DFT results

formula; space group; functional; density ρ [g cm⁻³]; energy above the convex hull of competing phases [meV atom⁻¹]; energy of cohesion [eV/atom]
orthorhombic Rb₆Zn₂Te₇; Cmmm; r2SCAN+rVV10; 4.22; 71; 2.64